{"formula": "bare monoclinic HfO2(001)", "case": "surface O atom (bonded to 2 Hf, and to Si of the adsorbate; 0.1 Å below the adsorbate-free surface's top heavy atom; one of 2 alike) beside reacted trisilylamine (split into H8NSi3 (on Hf and O) and H (on Hf)), coverage 0.95 per nm²", "xc": "r2SCAN on r2SCAN+rVV10 geometries", "remark": "the surface is metastable, as it has a lower form; other products may be lower", "ground-state Bader charge of O [e]": -1.48, "QTAIM charge of O in the presence of the core hole, including the hole's charge [e]": -0.89, "max–min spread in initial-state O 1s chemical shifts among like atoms [eV]": 0.06}
{"formula": "hydroxylated h-La2O3(0001) with 10.0 OH nm⁻²", "case": "surface O atom (bonded to 3 La, and to Si of the adsorbate; 0.1 Å below the adsorbate-free surface's top heavy atom) beside reacted SiH2I2 (split into H2ISi (on O) and I (on La)), adsorbed at a surface density of 0.83 × 10¹⁴ per cm²", "xc": "r2SCAN on r2SCAN+rVV10 geometries", "remark": "one of several forms of this termination; the surface is metastable, as it has a lower form; other products may be lower; a little less sure, as it converged slowly", "QTAIM charge of O in the presence of the core hole, including the hole's charge [e]": -0.90}
{"formula": "HfZrO4", "sg": "Pc", "case": "Sc on Hf's site next to Ti on Hf's site, polar orthorhombic phase, Hf and Zr in alternate (001) planes, charge -1", "xc": "r²SCAN", "q_Bader(O) for one atom 3.9 Å from the defect center [e]": -1.32, "O Bader charge averaged over 2 atoms located 4.0 Å from the center of the defect [e]": -1.33}
{"formula": "α-cristobalite SiO2(101) with surface Si-H at 4.9 per square nanometre", "case": "surface O atom (bonded to Si, and to O of the adsorbate; 1.3 Å below the adsorbate-free surface's top heavy atom) beside adsorbed atomic O, adsorbed at a surface density of 0.61 × 10¹⁴ per cm²", "xc": "r2SCAN on r2SCAN+rVV10 geometries", "remark": "at best metastable, as a reacted form is lower; a bond of the surface opens; less sure, as electrons probably drifted into a level that the hole pulls down", "QTAIM charge of O in the presence of the core hole, including the hole's charge [e]": -0.46}
{"formula": "monoclinic ZrO2(-111) hydroxylated to 4.5 bridged OH groups/nm²", "case": "surface O atom (bonded to H, and to C of the adsorbate; 1.3 Å above the adsorbate-free surface's top heavy atom) beside reacted CF2 (split into CHFO (with OH from the slab, on Zr) and F (on Zr)), adsorbed at a surface density of 0.75 × 10¹⁴ per cm²", "xc": "r2SCAN on r2SCAN+rVV10 geometries", "remark": "other products may be lower", "ground-state Bader charge of O [e]": -1.23}
{"formula": "amorphous Al2O3 with 7.2 OH per nm²", "case": "O atom (bonded to P, and to Al of the surface) of intact adsorbed BuPO3H2, coverage 0.45 per nm²", "xc": "r2SCAN on r2SCAN+rVV10 geometries", "remark": "one small patch, and a learned potential made the glass; the surface is metastable, as it has a lower form", "ground-state Bader charge of O [e]": -1.56, "QTAIM charge of O in the presence of the core hole, including the hole's charge [e]": -0.88, "change in adsorbate Bader electron population from the ground state to the core-hole state (overestimates electron transfer)": 0.14}